According to GGA-PBEsol, the (100) surface of Si2CGe in Pmn21 (6.9 Å film) has an electron affinity of 4.47 eV.